r²SCAN gives a Cl interstitial defect in Pt (Fm-3m, No. 225) (most stable site, Cl next to 4 Pt, Cl taken from Cl2 gas) (remark: not checked against measurements; run without spin, though r2SCAN would give the crystal moments; the small cell strains the interstitial, raising its energy) an E_sol (no ZPE) of 5.26 eV and a solution energy E_sol including zero-point energy of 5.31 eV.
LAK on r²SCAN geometries gives an O atom (bonded to 1 In and 2 Ga; to 2 In and 2 Ga without the defect; 3.06 Å from the defect) at interstitial H (charge -1; as H on metal; nearest metals Zn at 1.6 Å, Zn at 1.7 Å, In at 3.2 Å, In at 3.2 Å and Ga at 3.3 Å) in amorphous InGaZnO₄ (remark: such values missed their lab check; a learned potential made the glass; usually not the lowest form at this charge) a ¹⁷O QCC (C_Q) of 3.22 MHz.
optB88-vdW//r²SCAN+rVV10 predicts that the reaction C4H7O* + H2 → butanal + H* at a full inhibitor layer of butanal (bound by butanal → C4H7O* + ½ H2; 3.8 per nm²) on clean ruthenium (0001) surface (1.57 nm² cell) (remark: r2SCAN+rVV10 missed its lab check on layers' densities and losses) has a TS energy relative to separated reactants of -0.04 eV, a largest barrier from a minimum on the path itself of 0.35 eV, an energy change of reaction from isolated reactants to adsorbed products of -0.17 eV, a reaction energy between isolated reactants and isolated products of 0.80 eV, a ΔE_rxn (separated reactants → separated products, surface annealed) of 0.65 eV and a product desorption energy of 0.96 eV.
DD-r²SCAN predicts that Zr-site Hg in baddeleyite (O₂Zr) (net spin 0 μB at charge +2 and 1 μB at charge +1) (remark: such values missed their lab check) has a structural relaxation energy of the q = +2 state from the atomic positions of the q = +1 state of 0.99 eV, a SHR in charge state +2, from the geometry of charge state +1 of 27, an energy of the effective phonon mode at charge +2, 1D configuration coordinate for the +2/+1 transition of 30 meV, a structural relaxation energy of the q = +1 state from the atomic positions of the q = +2 state of 1.17 eV, a SHR in charge state +1, from the geometry of charge state +2 of 37 and an energy of the effective phonon mode at charge +1, 1D configuration coordinate for the +2/+1 transition of 27 meV.
r²SCAN predicts that an O atom (bonded to 2 In, 1 Ga and 1 Zn; to 1 In, 1 Ga and 1 Zn without the defect; 3.17 Å from the defect) at interstitial H (charge -1; as a hydroxyl; nearest metals In at 2.7 Å, In at 2.8 Å, In at 2.9 Å, Ga at 2.9 Å and Zn at 3.1 Å) in amorphous InGaZnO_x (In/Ga/Zn molar ratio 3/1/1) (remark: such values missed their lab check; a learned potential made the glass; it may ionize in a larger cell; metals trap two of the electrons, and in HSE06 such forms are almost never as stable as charge +1; includes a lasting rearrangement of the glass; the sign means little, as η is near 1) has a ¹⁷O QCC (C_Q) of 3.75 MHz and a quadrupolar asymmetry parameter ηQ of 0.99.
ωB97X-D3(BJ) predicts that the abstraction TS for RhCl(PF₃)₂(g) + CH₃(g) → Rh(PF₃)₂(g) + CH₃Cl(g) (doublet path) has a bond-breaking Rh···Cl distance of 2.35 angstrom, a breaking-bond Rh-Cl MBO of 0.55, a r_C–Cl (forming bond) of 2.08 angstrom and a Mayer bond index for the forming C-Cl bond of 0.60.
PBEsol predicts that wurtzite-structure Al₀.₇₅Sc₀.₂₅N with 8.33% of its cation sites occupied by Ga ((0001) film at -3% biaxial strain, one quasi-random Al32Sc12Ga4N48 cell, uniform polarization reversal through the layered hexagonal structure) has a ½ΔP on switching, c-axis component of 134.5 μC cm⁻².
transition-state theory on HSE06-D3(BJ)//r²SCAN+rVV10 predicts that H2 adsorbed on a full inhibitor layer of butanoic acid (bound by nPrCOOH + NH2* → C4H7O2* + NH3; 4.3 per nm²) on a-Si₃N₄ with 4.3 NH₂/nm² and 4.3 NH/nm² (1.16 nm² cell, gas at 10 Pa) (remark: r2SCAN+rVV10 missed its lab check on layers' densities and losses; one patch of a glass that a learned potential made; the slab has a lower form) has a log10(equilibrium coverage) of the molecularly adsorbed species at 250 °C, as a fraction of sites and with reactions neglected of -7.3.
RPBE//r²SCAN+rVV10 predicts that the etch step *RhCl + *Cl → RhCl2(g) (the Rh is an adatom, and takes Cl from the terrace) on Rh(111) with 1.0 Cl per nm² on its terrace (0.99 nm² cell) (remark: not checked against measurements; its electronic state is in doubt; r2SCAN+rVV10's magnetism here may be an artefact) has a reaction energy with the adsorbed products as the final state of -0.29 eV.
B3LYP-D4/C-PCM with no outer waters gives aqueous [YCl2(H2O)6]⁺ (dodecahedral, singlet) a highest harmonic vibrational frequency of 3838 cm^-1.
r²SCAN+rVV10 gives the reaction MoOF3* + H2 → MoHF3(OH)* on a-TiO₂ (4.1 OH/nm²) bearing O-MoOF₃* from O-H* + MoOF₄ → O-MoOF₃* + HF (1.46 nm² cell) (remark: one patch of a glass that a learned potential made; the reference surface relaxed to a lower form) a length of the H-O bond created by the reaction, measured in the product of 0.96 angstrom and a length of the Mo-H bond created by the reaction, measured in the product of 1.67 angstrom.
r²SCAN predicts that Cl_O in amorphous In-Ga-Zn-O (In:Ga:Zn = 1:3:2) (charge +1, as a chloride ion, with Cl bonded to Zn at 2.39 Å, Ga at 2.40 Å, Zn at 2.42 Å, Zn at 2.67 Å) (remark: a learned potential made the glass) has a highest harmonic LVM wavenumber of the defect in a rigid host of 284 cm^-1 and a net charge on that Cl (Bader partitioning) of -0.64 e.